DFT results

β-Ga<sub>2</sub>O<sub>3</sub>, Sr-on-Ga substitution, direction-averaged, octahedral Ga position, defect charge -1, N<sub>defect</sub> = 1 x 10^20 cm^-3, carrier scattering of phonons omitted; PBEsol (partly with r²SCAN force constants) + T-matrix and Boltzmann transport (remark: the same calculation in r2SCAN missed its lab check on dopants that give free carriers; the defect's scattering is probably a little low); lattice thermal conductivity at 200 K 18.9 W/(m K); lattice thermal conductivity at 400 K 9.80 W/(m K); lattice thermal conductivity at 600 K 6.76 W/(m K)
ZnInGaO4 [R3m], Be on Ga's site, ordered model, charge +1, no free-carrier scattering, 1e20 defects/cm³, averaged over directions; r²SCAN + T-matrix and Boltzmann transport (remark: this method missed its lab check on dopants that give free carriers; the defect's scattering is probably a little low; the real, disordered material conducts heat much less well); lattice thermal conductivity at 200 K 28.2 W/(m K); lattice thermal conductivity at 400 K 13.4 W/(m K); lattice thermal conductivity at 600 K 8.86 W/(m K)
zinc-blende ZnSe [F-43m], interstitial H, charge +1, no free-carrier scattering, 1e20 defects/cm³; r²SCAN + T-matrix and Boltzmann transport (remark: this method missed its lab check on dopants that give free carriers; the defect's scattering is probably a little low; rough, as an atom is too loosely held to be harmonic); lattice thermal conductivity at 200 K 14.8 W/(m K); lattice thermal conductivity at 400 K 8.56 W/(m K); lattice thermal conductivity at 600 K 5.90 W/(m K)